Computed values

The reaction Hf-O + H2 → Hf-H + H-O of one molecule with one Hf-O bond in a-La2Hf2O7 (at one 2.15 Å bond picked for a low transition state and for a low product, with the attacked Hf bonded to 6 O, and the leaving O to 2 Hf and 2 La at angles of 90°, 123° and 126° to the bond) was studied in r²SCAN+rVV10 (remark: a learned potential made the glass; other bonds change too; the energy may include a settling of the glass), where its zero-point contribution to the precursor-state energy (referenced to the gas-phase molecule and pristine glass) equals 0.17 eV, its zero-point correction to E_TS, with the free gas and the empty glass as reference equals 0.11 eV and its ZPE correction to ΔE_rxn (relative to the separated gas molecule and glass) equals 0.21 eV.